{"compound": "Sr2Mg4BiSb3", "space_group": "Amm2", "method": "PET-OMAD-S (machine-learned potential)", "highest zone-centre vibration of the computed cell [cm⁻¹]": 297.4}
{"compound": "chalcopyrite NaPN2", "method": "HSE06+BSE", "binding energy of the lowest direct exciton [eV]": 0.691, "energy of the lowest bright exciton [eV]": 5.611, "refractive index at 589 nm with excitons": 2.006}
{"compound": "Co2InGe2", "space_group": "P-3m1", "method": "PET-OMat-S (machine-learned potential)", "volume [Å³/atom]": 16}
{"compound": "CaTlSbBr2Cl4", "space_group": "C2", "system": "uniaxially strained by -1.5% along [001]", "method": "MACE-MPA-0 (machine-learned potential)", "volume [Å³/atom]": 36}